Calculated properties

An ordered monolayer of the thiol C2H6S (R-SH → RS* + ½ H2, R = ethyl) on clean cobalt (0001) surface (coverage 3.81 molecules nm⁻², 1 per surface cell) was studied in BEEF-vdW on rev-vdW-DF2 geometries (remark: not checked against measurements; uncertain by about 0.2 μB), where its change in the ferromagnetic slab's spin magnetic moment on monolayer formation equals -0.5 μB per molecule.